Computed values

formula  symmetry  case  theory  remark  result
tetragonal Cd₅TeS₄  I4̄m2  point defect Eu(Cd), site 2a at 0 0 0, in the growth that favours it most  r2SCAN+rVV10 with HSE06 band edges  -  formation energy at the VBM for charge state +1 0.52 eV; formation energy at the VBM for charge state 0 0.99 eV
tetragonal lead tin telluride (Pb₃SnTe₄)  P4/mmm  point defect v(Sn)  HSE06  -  (-/0) level relative to the valence band maximum 0.00 eV; (-/0) level's depth below the conduction band minimum 0.65 eV; (2-/-) level relative to the valence band maximum 0.00 eV; (2-/-) level's depth below the conduction band minimum 0.65 eV
cubic cadmium zinc selenide (CdZn₃Se₄)  P4̄3m  point defect Se(Zn)  r2SCAN with HSE06 band edges  further charges may be stable  unpaired electron count at charge +2 0.00; unpaired electron count at charge +1 1; unpaired electron count at charge 0 0.00; unpaired electron count at charge -2 0.00
monoclinic Sn₄O(PO₄)₂  P2₁/c  neutral point defect v(O), site 4e at 0.46 0.63 0.06, O-rich  r2SCAN  -  formation energy without structural relaxation 4.95 eV; ΔM_net 0.0 μ_B